Simulation summary

## α-cristobalite SiO2(101) surface with 4.9 single silanol groups per nm², band of the O-H stretch of weakly hydrogen-bonded OH bonded to Si (the higher in wavenumber of 2 such; 3 modes per cell) at the reacting site before the step O-H* + RuCpEt(CO)2 → O-Ru(C5H5)(CO)2* + C2H6, cell area 1.6 nm²
DFT (PBEsol) results
remark: not checked against measurements; rough, from few k-points
infrared intensity (per cell, summed over both in-plane directions): 1200 km/mol